Computed values

RuTeSe in P2_13, No. 198 by r2SCAN meta-GGA -> volume 20.0 A^3/atom
NaSrCu2ScZrSe6 in P21 by r2SCAN meta-GGA -> volume 22.4 A^3/atom
Mg10Cd4SnTe16 in Pma2 by r2SCAN+rVV10 -> volume 34.1 A^3/atom
WMo2Te6 in Cm, No. 8 by r2SCAN+rVV10 -> volume 25.9 A^3/atom
ScCo2Si in Fm-3m, No. 225 by r2SCAN meta-GGA -> volume 12.5 A^3/atom
Nb4V12Au8C11 in P3m1, No. 156 by r2SCAN meta-GGA -> volume 12.3 A^3/atom
sulvanite-type copper tantalum telluride by r2SCAN+rVV10 -> volume 25.7 A^3/atom
Mn3In3SnSbO12 in R3, No. 146 by r2SCAN+U -> volume 12.7 A^3/atom
La2Ni7Al3 in P2/m, No. 10 by r2SCAN meta-GGA -> volume 15.2 A^3/atom
InHf2AsTe2 in P-3m1, No. 164 by r2SCAN+rVV10 -> volume 25.6 A^3/atom
CaCo2O4 in I41/a by r2SCAN+U -> volume 11.1 A^3/atom
Pr2VO4(AsO4) in I-4m2, No. 119 by r2SCAN+rVV10 -> volume 14.6 A^3/atom
Zn23TiSe24 in P3m1, No. 156 by r2SCAN+rVV10 -> volume 22.6 A^3/atom
BaNi20N4 in P4/mmm, No. 123 by r2SCAN meta-GGA -> volume 12.1 A^3/atom
Ag6GaGe in P-6m2, No. 187 by r2SCAN meta-GGA -> volume 17.2 A^3/atom
CaY15In15SiO48 in P1, No. 1 by r2SCAN meta-GGA -> volume 12.7 A^3/atom